First-principles data

We ran r2SCAN with HSE06 band edges on a Sc_Mg center in ordered Mg₀.₂₅Zn₀.₇₅Se (space group P4̄3m) (ordered phase of the alloy, optimal growth conditions for incorporation, chemical potentials of -2.4 eV (Sc) and -1.24 eV (Mg) relative to their elemental references) (remark: not checked against measurements) and found that its formation energy (charge +1, Fermi level at VBM) is -0.88 eV, its formation energy (charge -1, Fermi level at VBM) is 4.74 eV and its energy of defect formation with the Fermi level at the gap centre is 0.44 eV.
When a Hf_Zn center in ordered Mg₀.₁₂₅Zn₀.₈₇₅Se (space group F4̄3m) (ordered alloy, Wyckoff position 4b coordinated by 4 Se atoms at 2.47 Å on average, in the growth limit that minimizes the defect formation energy, with Hf and Zn chemical potentials of -1.25 and 0 eV referenced to the pure elements) is calculated with r2SCAN with HSE06 band edges + a polaron self-interaction correction (remark: a lower state may be missing; not checked against measurements), the formation energy (charge +1, Fermi level at VBM) is 0.39 eV.
We ran r2SCAN with HSE06 band edges on a Kᵢ center in MgAl₂O₄ spinel (space group Fd3̄m) (best-case growth conditions for incorporation, μ_K = -0.03 eV with the elemental standard state as zero) (remark: a lower state may be missing; not checked against measurements) and found that its formation energy (charge +1, Fermi level at VBM) is 2.09 eV and its energy of defect formation with the Fermi level at the gap centre is 5.68 eV.
We ran r2SCAN with HSE06 band edges on a Pt_Te center in paratellurite (TeO₂) (dopant-favourable growth limit, (Δμ_Pt, Δμ_Te) = (0, -0.97) eV with respect to the elements) (remark: not checked against measurements) and found that its formation energy (charge +1, Fermi level at VBM) is 1.93 eV, its formation energy (charge 0, Fermi level at VBM) is 2.82 eV, its formation energy (charge -1, Fermi level at VBM) is 4.24 eV, its formation energy (charge -2, Fermi level at VBM) is 6.05 eV, its formation energy (charge -3, Fermi level at VBM) is 9.79 eV and its energy of defect formation with the Fermi level at the gap centre is 1.89 eV.
When As on Pb's site in galena (PbS) (space group Fm-3m) (in the growth that favours it most, with chemical potentials relative to the elements of 0 eV for As and -1 eV for Pb) is calculated with r2SCAN+rVV10 with HSE06 band edges + a hydrogenic model with r2SCAN's band mass (remark: not checked against measurements), the formation energy (charge 0, Fermi level at VBM) is 1.08 eV.
When a Liᵢ center in ordered InAs₀.₂₅P₀.₇₅ (space group P4̄3m) (atomically ordered alloy, growth limit most favourable to defect formation, lithium chemical potential of -0.93 eV measured from the element) is calculated with r2SCAN+rVV10 with HSE06 band edges + a hydrogenic model with r2SCAN's band mass (remark: a lower state may be missing; not checked against measurements), the formation energy (charge 0, Fermi level at VBM) is 0.50 eV.
We ran r2SCAN with HSE06 band edges + a hydrogenic model with r2SCAN's band mass on a Gd_Zn center in zincblende ZnS (space group F4̄3m) (dopant-favourable growth limit, (Δμ_Gd, Δμ_Zn) = (-3, 0) eV with respect to the elements) (remark: the guest's 4f shell is frozen; not checked against measurements) and found that its formation energy (charge 0, Fermi level at VBM) is 2.95 eV.
We ran r2SCAN with HSE06 band edges on interstitial Co in HfZrO4 (space group P21) (an ordered alloy, in the growth that favours it most, with chemical potentials relative to the elements of 0 eV for Co) (remark: a lower state may be missing; not checked against measurements) and found that its formation energy (charge -3, Fermi level at VBM) is 18.50 eV and its energy of defect formation with the Fermi level at the gap centre is 2.80 eV.